| crystal | symmetry | system | functional | average outward displacement of the defect's nearest neighbors [Å] | largest host-atom relaxation distance [Å] |
|---|---|---|---|---|---|
| La2InSi2 | P4/mbm | neutral Si vacancy, 30-atom cell | r²SCAN | 0.058 | 0.069 |
| Sr2Rh3AgSb4 | P-4m2 | neutral Sr vacancy, 30-atom cell | r²SCAN | -0.015 | 0.066 |